First-principles data

GaCs3Se3 in P2_1/c | r²SCAN+rVV10 (remark: without LO-TO splitting) | highest Γ-point phonon frequency 257 1/cm
Sr(AsF6)2 in I-42d | r2SCAN meta-GGA (remark: without LO-TO splitting) | highest Γ-point phonon frequency 752 1/cm